| compound | space group | case | theory | largest displacement magnitude among host-lattice atoms [Å] |
|---|---|---|---|---|
| Ge3Si | #186 | neutral germanium self-interstitial, periodic cell with 32 atoms | PBE | 0.175 |
| wurtzite BeTe | P63mc | neutral Be interstitial, 48-atom cell | PBEsol | 0.092 |
| Sn4S5Se3 | #8 | neutral tin self-interstitial, periodic cell with 24 atoms | PBEsol | 0.319 |
| thallium(I) hexafluorosilicate (Tl2SiF6) | #225 | neutral interstitial copper atom, periodic cell with 36 atoms | PBEsol | 0.458 |
| SiGe | #160 | neutral silicon self-interstitial, biaxial ε_∥ = +0.5% in (0001) ({111} in cubic indices), 32 atoms/cell | PBEsol | 0.168 |
| lanthanum hexaboride (LaB6) | #221 | neutral lanthanum self-interstitial, periodic cell with 28 atoms | PBE | 1.185 |
| Na5LiF6 | #164 | neutral lithium self-interstitial, periodic cell with 36 atoms | PBE | 1.255 |
| LaAu | Cmcm | neutral H interstitial, under -0.5% of biaxial strain in the (001) plane, 24-atom cell | PBEsol | 0.219 |
| WMoS3Se | #156 | neutral interstitial lithium atom, periodic cell with 24 atoms | PBE+D3(BJ) | 0.077 |
| shandite-type Ni3In2S2 | - | neutral nickel vacancy, periodic cell with 28 atoms | PBE | 0.309 |
| CdHg3I3Br5 | Pmm2 | neutral Br interstitial, 24-atom cell | PBE+D3(BJ) | 1.505 |
| Ge2Si5C | #82 | neutral germanium-on-silicon antisite (next to 1 C), periodic cell with 32 atoms | r2SCAN | 0.062 |
| Th2Cu | #140 | neutral copper self-interstitial, periodic cell with 24 atoms | r2SCAN | 0.827 |
| Al4Hf3C6 | #166 | neutral interstitial oxygen atom, periodic cell with 52 atoms | PBEsol | 0.279 |
| TiSiC2 | #156 | neutral interstitial oxygen atom, periodic cell with 36 atoms | PBE | 0.547 |
| Hf5CN4 | #87 | neutral interstitial hydrogen atom, periodic cell with 30 atoms | PBE | 0.137 |